Computed values

compound & system & functional & remark & result \\
\hline
vacuum-separated HfO$_2$ (011) slab containing 8 cation planes and constructed from the non-centrosymmetric orthorhombic structure (space group Pca2_1) & polarization along c, 1 NH$_2$⁻ adsorbed on the positive surface and 1 H⁺ on the negative surface per 37 Å² cell & r²SCAN+rVV10 & not checked against measurements & average Bader charge per cation in cation layer 7 from the P+ surface 2.67 e; average Bader charge per cation in cation layer 8 from the P+ surface 2.61 e \\
M-phase (P21/c) Hf$_{0.5}$Zr$_{0.5}$O$_2$ (110) film with 8 layers of metal ions and vacuum on both sides & Hf and Zr ordered in alternating planes, 1 × (O → NH) per face per 38 Å² surface cell & r²SCAN+rVV10 & not checked against measurements; sensitive to the arrangement of H & cation Bader charge averaged over cation layer 7 (layer 1 at the face with the higher vacuum level) 2.62 e; cation Bader charge averaged over cation layer 8 (layer 1 at the face with the higher vacuum level) 2.56 e \\
M-phase (P21/c) ZrO$_2$ ($\bar{1}$11) film with 8 layers of metal ions and vacuum on both sides & surface loading of 4 H$_2$O for every 44 Å² of each face & r²SCAN+rVV10 & not checked against measurements; some molecules are loosely bound and turn easily; sensitive to the arrangement of H & cation Bader charge averaged over cation layer 7 (layer 1 at the face with the higher vacuum level) 2.68 e; cation Bader charge averaged over cation layer 8 (layer 1 at the face with the higher vacuum level) 2.68 e \\
free-standing (100)-cut membrane of rutile-structured TiO$_2$ (P42/mnm) comprising 10 cationic layers & clean surface & r²SCAN+rVV10 & not checked against measurements & cation Bader charge averaged over cation layer 7 (layer 1 at the face with the higher vacuum level) 2.36 e; cation Bader charge averaged over cation layer 8 (layer 1 at the face with the higher vacuum level) 2.36 e; cation Bader charge averaged over cation layer 9 (layer 1 at the face with the higher vacuum level) 2.35 e; cation Bader charge averaged over cation layer 10 (layer 1 at the face with the higher vacuum level) 2.28 e \\